DFT results

formula, symmetry, case, functional, remark, result
added Ru atom in a-Ge₂As₃Se₅, -, E_F at midgap, PBEsol on r2SCAN geometries, not checked against measurements; a learned potential made the glass; the guest binds to a flaw of the glass in some cells, lowest-energy charge state 0.00 e
Ge, Fd3̄m, "Cr substituting for Ge at the 30° Shockley partial, Burgers vector 1/6⟨112⟩, line along ⟨110⟩, glide plane (111), core structure: glide set, with its core atoms paired along the line, one defect per 16.1 Å of line", HSE06 on r2SCAN geometries, not checked against measurements; an electronic state is unsure, "equilibrium charge state q at the dislocation core for E_F = E_VBM + E_g/2 -1 e; equilibrium charge state q in the bulk for E_F = E_VBM + E_g/2 -1 e; core-site defect level (-1/-2) above bulk E_v 0.47 eV; 0/-1 charge-state transition energy in the bulk crystal, away from the dislocation, referenced to the bulk valence band edge 0.36 eV; -1/-2 charge-state transition energy in the bulk crystal, away from the dislocation, referenced to the bulk valence band edge 0.74 eV"
added Ca atom in a-Ta₃N₅, -, E_F at midgap, PBEsol on r2SCAN geometries, not checked against measurements; a learned potential made the glass, lowest-energy charge state 2 e
InP, F-43m, "Ge on P's site at the In core of the 90° Shockley partial, Burgers vector 1/6⟨112⟩, line along ⟨110⟩, glide plane (111), core structure: glide set, with the double-period reconstruction, one defect per 16.7 Å of line", HSE06 on r2SCAN geometries, not checked against measurements, "stable q (core site, E_F 64% of the way from VBM to CBM) 1 e; equilibrium charge state q in the bulk for E_F = E_VBM + 64% of E_g -1 e; 0/-1 charge-state transition energy in the bulk crystal, away from the dislocation, referenced to the bulk valence band edge 0.22 eV"
added Rh atom in a-MgSiO₃, -, E_F at midgap, r²SCAN, not checked against measurements; a learned potential made the glass, lowest-energy charge state 1 e
added Mo atom in a-Y₂Si₂O₇, -, E_F at midgap, PBEsol on r2SCAN geometries, not checked against measurements; a learned potential made the glass, lowest-energy charge state 3 e
added Ni atom in a-ZnSnO₃, -, E_F at midgap, r²SCAN, not checked against measurements; a learned potential made the glass, lowest-energy charge state 2 e
added Sc atom in a-La₂O₃, -, E_F at midgap, DD-PBE0 on r2SCAN geometries, not checked against measurements; a learned potential made the glass; this method may prefer other sites, lowest-energy charge state 3 e